{"compound": "La3Mg3Ir2Au", "space_group": "P-62m, #189", "method": "r2SCAN", "average volume per atom [Å³ per atom]": 23.2}
{"compound": "TiFe2Pt3", "space_group": "Pmmm, #47", "method": "r2SCAN", "avg. Im ε_inter for λ from 800 to 2500 nm": 31}
{"compound": "CrTeBr", "space_group": "P3m1, #156", "method": "r2SCAN+rVV10", "magnetic Curie temperature [K]": 182, "mean-field transition temperature T_MF [K]": 421, "Curie-Weiss temperature θ_CW [K]": 421, "bandwidth of the spin-wave dispersion [meV]": 120, "spin-wave stiffness constant D [meV Å²]": 53, "micromagnetic exchange stiffness [pJ/m]": 0.80}
{"compound": "ZrTi2Pd4Sb4", "space_group": "I-42m, #121", "method": "r2SCAN", "shear modulus of elasticity [GPa]": 41.6, "elastic modulus (E) [GPa]": 111, "Poisson's ratio (μ)": 0.34, "volumetric mass density [g/cm³]": 7.63, "K [GPa]": 114, "elastic anisotropy index Aᵁ": 0.37}